DFT results

crystal  system  method  remark  result
a-InZnO (In:Zn = 1:1)  O atom (bonded to 2 In and 2 Zn at 1.95 to 2.18 Å), quenched sample no. 4, free of defects  LAK on r²SCAN geometries  such values missed their lab check; a learned potential made the glass; the sign means little, as η is near 1  quadrupole coupling C_Q of ¹⁷O -1.47 MHz
the reaction CHNH2* → CNH2* + H* on Al-terminated γ-TiAl(110)  -  rev-vdW-DF2  this method missed its lab check  activation barrier from the adsorbed reactant 0.33 eV